compound, symmetry, case, method, calculated band gap Eg [eV]
GeMg₂S₄, P-3m1, on the lattice of Mg2SiS4, DFT-PBEsol, 1.7